We ran SevenNet-l3i5 (machine-learned potential) on the scandium gallium nitride Sc₂GaN₃ (space group I4/mmm) and found that its bulk modulus B_0 is 199 GPa. When TaMnRuAl intermetallic (space group F4̄3m) ((001) in-plane biaxial strain of -0.5%) is calculated with DFT-LDA, the net magnetization is 0.2 μB/atom. We ran DFT (PBE) on the tungsten titanium silicide WTi₃Si₄ (space group Pmm2) and found that its a is 2.992 Å, its b lattice parameter is 8.171 Å, its unit-cell parameter c is 4.879 Å, its density is 6.122 g/cm3, its average nearest-neighbour interatomic distance is 2.629 Å and its minimum first-shell distance around Ti is 2.620 Å. We ran DFT (PBEsol) on the barium titanium tin oxide Ba₂TiSnO₆ (space group P4/mmm) ((110) in-plane biaxial strain of +3%) (remark: doubtful) and found that its energy difference ΔE with respect to the unstrained lattice is 21.49 meV/atom. We ran PET-OMAD-S (machine-learned potential) on the hafnium tantalum carbide HfTaC₂ (space group R3̄m) (+2.4% uniaxial deformation along [11̄00], cell otherwise fixed) and found that its energy difference ΔE with respect to the unstrained lattice is 9.356 meV/atom and its uniaxial tensile stress (negative in compression) is 10.72 GPa. When a two-dimensional (2D) nanosheet of WSSe is calculated with HSE06@PBE, the calculated E_g^dir is 2.187 eV. We ran PBE+D3(BJ) on PtSSe (space group P3m1) (P3m1 ordering, 12% unlike pairs) (remark: doubtful: the gap is so narrow that the bands may be crossed or inverted) and found that its calculated band gap is 0.1 eV. We ran MEAM (force field) on Fe₄Ni₃ intermetallic (space group Immm) ((001) biaxial strain, ε_∥ = -3.6%, ε_⊥ = 0) and found that its energy difference ΔE with respect to the unstrained lattice is 45.06 meV/atom and its direction-averaged in-plane stress σ_ip (positive for tension) is -19.05 GPa. When L12 Fe3Pt (space group Pm-3m) is calculated with DFT (PBE) (remark: doubtful), the average Fermi velocity is 3.010 10⁵ m/s. When ordered MgS₀.₅Se₀.₅ (space group P4̄m2) ((001) in-plane biaxial strain of -2%) is calculated with DFT-LDA, the average high-frequency dielectric constant is 4.477, the orientationally averaged refractive index in the long-wavelength limit is 2.116 and the double refraction (n_e − n_o) is 0.007. When Mg3HgO4 (space group Cmmm) (-2.25% biaxial strain in the (100) plane) is calculated with DFT (PBE), the longest O–neighbour distance in the first coordination sphere is 2.406 Å and the strain component in the direction normal to (100) is 1.956 %. When FeTeSe (space group Pmn2₁) is calculated with rSCAN, the harmonic mean of the directional hole effective masses is 0.524 m0.